Computed values

r2SCAN run on Cu3AgRu2 in Amm2, +1.5% [001] uniaxial strain finished: volume per atom = 13.5 A^3/atom